Calculated properties

r²SCAN+rVV10 gives the band of the bend of SiH bonded to three Si (2 modes per cell) at the reacting site after the step Si-H* + HfI4 → Si-HfI3* + HI on H/Si(100)-(2×1) at 1 ML coverage (one H on each dimerized Si) (1.2 nm² cell) (remark: not checked against measurements; this method's intensities are noisy on Si and Ge, and weak ones by twofold or more; the product may have lower forms) an IR intensity per cell with the field normal to the surface of 0.2 km/mol.
r²SCAN+rVV10 predicts that the band of the symmetric Si-Cl stretch of Cl bonded to Si (mixed with the skeletal bend at SiH bonded to two Cl and O; one mode per cell) at the reacting site after the step O-H* + SiHCl3 → O-SiHCl2* + HCl on amorphous SiO2 with 4.1 OH/nm² (1.5 nm² cell) (remark: not checked against measurements; one small patch, and a learned potential made the glass; the product may have lower forms; less sure, as it couples to atoms that were held) has an IR intensity per cell with the field normal to the surface of 0.1 km/mol.